non-crystalline SiO2 with 4.1 surface OH groups per square nanometer, bis(ethylcyclopentadienyl)ruthenium adsorbed on a full inhibitor layer of pivalic acid (bound by tBuCOOH + OH* → C5H9O2* + H2O; 2.8 per nm²), in-plane cell area 1.45 nm², pressure of the gas 10 Pa | transition-state theory on HSE06-D3(BJ)//r²SCAN+rVV10 (remark: not checked against measurements; one patch of a glass that a learned potential made; the slab has a lower form; with estimated vibrations) | base-10 logarithm of the equilibrium fractional coverage of the intact adsorbate at 250 °C, without reactions: -8.9
amorphous Si3N4 with 4.3 NH2 and 4.3 NH per nm², Mo(CO)6 adsorbed on a full inhibitor layer of 1,2,4-triazole (bound by triazole + NH2* → C2H2N3* + NH3; 3.4 per nm²), less one molecule per cell,, 1.16 nm² cell, gas at 10 Pa | transition-state theory on r²SCAN+rVV10 (remark: not checked against measurements; one patch of a glass that a learned potential made; the slab has a lower form; with estimated vibrations) | base-10 logarithm of the equilibrium fractional coverage of the intact adsorbate at 250 °C, without reactions: -6.4
W (110), bare, Si2Cl6 adsorbed on a full inhibitor layer of butanethiol (bound by BuSH → C4H9* + S* + ½ H2; 2.7 per nm²), less one molecule per cell,, in-plane cell area 1.48 nm², pressure of the gas 10 Pa | transition-state theory on optB88-vdW//r²SCAN+rVV10 (remark: not checked against measurements; with estimated vibrations) | base-10 logarithm of the equilibrium fractional coverage of the intact adsorbate at 400 °C, without reactions: -8.6